First-principles data

| Formula | Symmetry | System | Functional | Remark | Result |
|---|---|---|---|---|---|
| O6RuSr2Zr | Pmna | - | SevenNet-l3i5 (machine-learned potential) | without LO-TO splitting | highest optical phonon frequency at Γ 824 cm⁻¹ |
| Hf4ZrS2Se8 | P3m1 | - | PBE+D3(BJ) | - | formation enthalpy -1.40 eV per atom |
| O6ScTi2Y | P-3m1 | - | GGA-PBEsol | - | magnetic moment 0.11 μB/atom |
| MoNbS4 | R3m | uniaxial [1-100] strain of +0.8% | PBE+D3(BJ) | - | DOS within ~0.2 eV of E_F 0.418 states/eV per atom; strain-induced change in total energy 0.524 meV atom⁻¹; uniaxial stress σ (positive in tension) 1.442 GPa |